## α-cristobalite SiO2(101) with 4.9 single silanols per nm², N atom (in C8H26N4Zr; bonded to H, 2 C and Zr) of reacted Zr(NMe2)4 (turned into C8H26N4Zr (with H2 from the slab, on O)), coverage 0.61 per nm²
r2SCAN+rVV10 results
remark: other products may be lower
d_N-H: 1.02 Å
smallest bonded N–C distance: 1.47 Å
distance from N to its farthest bonded C neighbor: 1.48 Å
d_N-Zr: 2.45 Å
height along the surface normal, measured from the adsorbate-free slab's topmost heavy atom: 1.3 Å

## exposed (100) plane of delta-phase ZnCl$_2$, reaction Zn* + 2 Cl* + en(g) → Zn vacancy + ZnCl2(en)(g) (en = ethylenediamine) at a top Zn atom (originally bonded to 4 Cl), lateral cell area of 1.82 nm²
ωB97M-V//r2SCAN+rVV10 results
remark: not checked against measurements
ΔE$_{rxn}$ per atom removed (overall reaction): 0.80 eV

## a free-standing (-111) film of 5 cation layers cut from monoclinic (P21/c) HfO2, bare
r2SCAN+rVV10 results
remark: not checked against measurements; the k-mesh can miss a band edge
electron affinity E$_{vac}$ − E$_C$ (bulk E$_C$, avg. of both faces): 2.73 eV

## L12 Ru$_3$Nb, (111) single crystal, in-plane transport perpendicular to [10$\bar{1}$], fully diffuse surface scattering (p = 0)
r2SCAN + a Boltzmann size-effect model results
remark: not checked against measurements; its bulk resistivity comes from a calculation that missed its lab check
electrical resistivity as a 5 nm thin film at 295 K: 18.1 micro-ohm cm
electrical resistivity as a 10 nm thin film at 295 K: 15.4 micro-ohm cm
electrical resistivity as a 20 nm thin film at 295 K: 14.1 micro-ohm cm

## 4H-SiC (P63mc) with Te on 2.78% of the Si sites (1.3×10²¹ cm⁻³), periodic array of neutral dopants, site beside 4 C (quasi-cubic), at the undoped r2SCAN lattice, site symmetry m, no spin-orbit coupling
HSE06 on r2SCAN geometries results
remark: not checked against measurements; another form is close in energy, and other methods may prefer it
theoretical ⟨E⟩ − E$_v$ of the impurity band in the bandgap: 2.08 eV
theoretical bottom of the impurity band in the band gap, measured from the valence band maximum: 1.92 eV
theoretical upper edge of the in-gap impurity band relative to the VBM: 2.21 eV
electron occupancy of the impurity band in the bandgap: 100 %
Te character of the in-gap impurity band: 33 %
combined contribution of the sites adjacent to the Te dopant to the in-gap defect band: 33 %

## β-Si3N4(0001) with 6.0 NH2 and 6.0 NH per nm², Si atom (bonded to 2 Cl, and to N of the surface) of intact adsorbed SiCl2, coverage 0.67 per nm²
HSE06 ΔSCF on r2SCAN+rVV10 geometries results
remark: its lab check passed, but had no case like this; at best metastable, as a reacted form is lower
Si 2p3/2 BE (vs. E$_{vac}$ of the adsorbate-free surface, one-point calibration to experiment): 105.35 eV
Si 2p3/2 chemical shift referenced to the substrate's own Si 2p3/2 line: 0.68 eV

## a-Si$_2$N$_2$O, reaction Si-N + H2O → Si-OH + H-N of one molecule with one Si-N bond, at one 1.75 Å bond picked as typical, with the attacked Si bonded to 1 O and 3 N, and the leaving N to 3 Si at angles of 87° and 134° to the bond, in the product
r2SCAN+rVV10 results
remark: a learned potential made the glass; other bonds change too; the attacked bond doesn't fully break
Si–N distance for the scissile bond (attacked to departing atom): 1.90 Å
Si–O distance (attacked atom to the molecule's O): 1.85 Å
interatomic distance between the reacting molecule's O and the migrating H: 2.53 Å
N(leaving)–H(transferred) distance: 1.04 Å

## a-Al$_2$O$_3$ between two Mo(110) contacts (6.2 extra O/nm²), O atom (bonded to 1 Si at 1.64 Å and 2 Al at 1.82 to 1.95 Å; bonded to the added Si; 3.9 Å into the amorphous Al2O3 from the electrode's outer plane) at Si on Al's site (2.9 Å into the amorphous Al2O3 from the electrode's outer plane) in a stack
PBEsol ΔSCF on r2SCAN geometries results
remark: atoms' shifts narrowly missed their lab check; one small model of the interface; the stack has a lower, rebuilt form; includes a wider rearrangement of the stack; the shift's zero is unsure by a few tenths of an eV
O 1s binding energy minus its average over sites 3 to 5.5 Å from the metal in amorphous Al$_2$O$_3$ without the defect: 1.58 eV
frozen-orbital (initial-state) contribution to the O 1s BE shift relative to the mean line of defect-free amorphous Al$_2$O$_3$ at 3–5.5 Å from the metal: 1.36 eV
final-state contribution to the O 1s core-level shift relative to the average line 3 to 5.5 Å from the metal in defect-free amorphous Al$_2$O$_3$: 0.22 eV

## gaseous BaS, name: barium monosulfide
ωB97X-D3(BJ) results
interatomic distance d(Ba-S): 2.465 Å

## bare W(110) versus amorphous Si3N4 with 4.3 NH2 and 4.3 NH per nm², initial uptake of triethylaluminium after the inhibitor aniline (100 Pa; a full layer wherever it stays), precursor at 10 Pa
transition-state theory on optB88-vdW//r2SCAN+rVV10 (no better than guessing on published processes) results
remark: r2SCAN+rVV10 missed its lab check on sticking probabilities; first steps on ideal surfaces, not a film's selectivity; one patch of a glass that a learned potential made; the limits are for a further step that takes 1 s or no time; the slab has a lower form; this approach missed its lab check on selectivity; uptake on W(110) may be too high
lower bound on the uptake rate on W(110) relative to that on Si$_3$N$_4$ at 350 °C, as log10: -1.0
orders of magnitude by which uptake on W(110) is faster than on Si$_3$N$_4$ at 350 °C, upper limit: 0.6

## the reaction Ir(CH2CHCH2)(CO)3* + O* → Ir(CO)3* + CH2CH(CH2)O* on Ir(111)
harmonic transition-state theory on rev-vdW-DF2 results
remark: this method missed its lab check on barriers; the saddle is only one stage's, and another may be higher; the barrier may be far too high, as the path may not begin at the reactant's lowest pose; DFT didn't follow the whole path
log10 of the reverse rate constant in s⁻¹ at 300 °C, per site at unit coverages: -9.9

## clean W(110), bis(ethylbenzene)molybdenum adsorbed on a full inhibitor layer of butanethiol (bound by BuSH → C4H9* + S* + ½ H2; 2.7 per nm²), less one molecule per cell,, lateral cell area: 1.48 nm²
optB88-vdW//r2SCAN+rVV10 results
remark: not checked against measurements; a structure isn't fully relaxed
E$_{ads}$ of the molecule (negative = bound): -1.41 eV